Simulation summary

* Ni2CaB2 (C2/c, no. 15): r2SCAN average Ca-site bond length (18 nearest neighbors) 2.988 angstrom